Computed values

At the transition-state theory on PBEsol with r2SCAN+rVV10's prefactor level, one adsorbed O atom on an Ag(110) substrate (remark: the same calculation in r2SCAN+rVV10 missed its lab check on barriers; only a scale, as the barrier is under 3 kT) shows a hop frequency per pathway in the easiest direction at 100 °C of 1.2e+11 s⁻¹, a hop frequency per pathway in the easiest direction at 250 °C of 2.7e+11 s⁻¹ and a hop frequency per pathway in the easiest direction at 400 °C of 4.3e+11 s⁻¹. According to transition-state theory on rev-vdW-DF2 with r2SCAN+rVV10's prefactor, a single Cr adatom on Ru(0001), with a full layer of H in fcc hollows (remark: the same calculation in r2SCAN+rVV10 missed its lab check on barriers) has a hop frequency per pathway in the easiest direction at 25 °C of 1.2e+08 s⁻¹, a hop frequency per pathway in the easiest direction at 100 °C of 9.3e+08 s⁻¹, a hop frequency per pathway in the easiest direction at 250 °C of 9.4e+09 s⁻¹ and a hop frequency per pathway in the easiest direction at 400 °C of 3.4e+10 s⁻¹. According to transition-state theory on r2SCAN+rVV10, a single Ag adatom on Au(111) under 3% of biaxial compression (remark: not checked against measurements; only a scale, as the barrier is under 3 kT) has a hop frequency per pathway in the easiest direction at 25 °C of 3.2e+11 s⁻¹, a hop frequency per pathway in the easiest direction at 100 °C of 4.3e+11 s⁻¹, a hop frequency per pathway in the easiest direction at 250 °C of 6.1e+11 s⁻¹ and a hop frequency per pathway in the easiest direction at 400 °C of 7.3e+11 s⁻¹. According to transition-state theory on rev-vdW-DF2, a single Cl adatom on monolayer WS2 (remark: the same calculation in r2SCAN+rVV10 missed its lab check on barriers; the prefactor is assumed, and may be tenfold off; only a scale, as the barrier is under 3 kT) has a hop frequency per pathway in the easiest direction at 400 °C of 7.5e+11 s⁻¹.